When Al1 La2 Zn1 (space group P4/mmm, tetragonal) is calculated with DFT-r2SCAN, the width of hyperbolic range is 0.00 eV and the mean interband ε2 from 800 to 2500 nm is 33.
When Ge3 La8 P1 Te4 (space group R-3m, rhombohedral) is calculated with r²SCAN+rVV10, the width of hyperbolic range is 0.00 eV and the mean interband ε2 from 800 to 2500 nm is 6.5.
When LaRh4As3 (space group P4/mmm) is calculated with DFT-r2SCAN, the width of hyperbolic range is 0.00 eV and the mean interband ε2 from 800 to 2500 nm is 38.
We ran DFT-r2SCAN on Ag4 As3 Ba2 Sb1 (space group P-4m2, tetragonal) and found that its width of hyperbolic range is 0.80 eV and its mean interband ε2 from 800 to 2500 nm is 13.